Calculated properties

Calculations on sample 2 of the contact of amorphous Ti0.33Si0.67 on silicon with Si replaced by Se at plane 3, site 4 (4 Si neighbours) with PET-MAD (a learned potential, unrelaxed) yield a segregation energy relative to the bulk of -0.131 eV. Calculations on a Σ5(210) grain boundary in Cu (structure 2) with S at interstitial site 2 with PET-MAD (a learned potential, grain ang: 18, relaxed ang: 13) yield an E_seg per defect of -0.659 eV, a grain boundary formation energy of 0.693 J/m² and an excess free volume of 0.769 Å. With the mean of r²SCAN and BEEF-vdW, we obtain for O2 on (110)-oriented molybdenum with an oxygen adlayer of 3/4 monolayer an E_a for O2 dissociation of 0.00 eV and a dissociative ΔE_ads of O2 of -6.74 eV. Calculations on a (10-13) GB in Ru interstitially doped with C at positions 2 and 3 with PET-MAD (a learned potential) yield an E_seg per defect of -0.0209 eV, a grain boundary formation energy of 0.593 J/m² and an excess free volume of 0.514 Å. With r²SCAN (VASP, relaxed), we obtain for As_Si at the a-Ti0.50Si0.50/Si contact (sample 11, plane 1, site 1, neighbours: 3 Ti, 3 Si) a segregation energy relative to the bulk of -0.848 eV, a change in electron Schottky barrier height of -0.00764 eV and a volume expansion caused by the dopant of 0.168 Å^3. With LDA (VASP, on a learned potential's structure), we obtain for a Σ5 twist (100) grain boundary in Cu, second form, with its tight atom taken out an E_seg per defect of -0.219 eV and a grain boundary formation energy of 1.78 J/m². Calculations on O_ads on Ru(0001) (O2 dose 15 L, dosing temperature 400 K) with kinetic Monte Carlo on the mean of r²SCAN and BEEF-vdW yield an oxygen coverage θ_O of 0.59 ML. Calculations on O hopping along Ga(for Si⁰)-Si²⁺-CH2(for O) at a Si(111)/SiO2 interface, model C (entry 45: Si-Si 2.42 Å, Si-O-Si 139°) with charge -1 with r²SCAN (VASP, relaxed) yield a reaction energy ΔE for the diffusion step of 1.69 eV and a diffusion barrier of 4.32 eV. With LDA (VASP, on a learned potential's structure), we obtain for a Σ9(114) copper bicrystal with carbon impurities occupying interstitial voids 1 and 2 of the boundary an E_seg per defect of -0.257 eV and a grain boundary formation energy of 0.501 J/m². With r²SCAN (our DFT code, unrelaxed), we obtain for Sb_Si at the a-Ti0.50Si0.50/Si contact (sample 23, plane 2, site 4, neighbours: 2 Ti, 3 Si) a segregation energy relative to the bulk of -1.72 eV and a change in electron Schottky barrier height of -0.252 eV. Calculations on a Σ13(320) grain boundary in Mo with S in hole 1 and S for its roomy atom with PET-MAD (a learned potential) yield an E_seg per defect of -1.83 eV, a grain boundary formation energy of 0.0500 J/m² and an excess free volume of 0.788 Å. Calculations on C substituting for Ge in plane 2 (site 5, 3 Ge and 1 Si neighbors) at the a-Ti0.50(Si,Ge)0.50/Si0.5Ge0.5 interface, wide sample 9 with a tunnelling model on r²SCAN (VASP, relaxed) yield a base-10 logarithm of the contact resistivity in Ω·cm² of -8.76. With PET-MAD (a learned potential), we obtain for the O jump through the O-Si(IV)-O unit at site 61 (Si-O-Si bond angles 130° and 133°) in model G of amorphous SiO2 subjected to a strain of +3.0% a reaction energy ΔE for the diffusion step of -1.18 eV and a diffusion barrier of 1.58 eV. Calculations on oxygen on Al(111) at -4.5% strain with r²SCAN (VASP, free layers: 3, k points: 12, layers: 7) yield an O adsorption energy at 1/4 ML coverage of -4.43 eV, an energy of adsorption of additional oxygen from 1/4 up to 1/2 monolayer coverage of -4.60 eV, a work function change at 1/4 ML of 0.13 eV and a vertical vibrational frequency of oxygen at a coverage of 1/4 monolayer of 445 1/cm. With PET-MAD (a learned potential), we obtain for the interfacial N jump along Si(III)-O-Si(III) in Si(111)/SiO2 (structure A, across site 36, bridge angle 152°) a reaction energy ΔE for the diffusion step of 0.103 eV and a diffusion barrier of 0.463 eV. Calculations on a (10-12) grain boundary in Ru with O in hole 1 with LDA (SIESTA, unrelaxed, basis: double-ζ polarised, transmission mesh ang: 130) yield a specific resistance of 0.7059 fΩ m².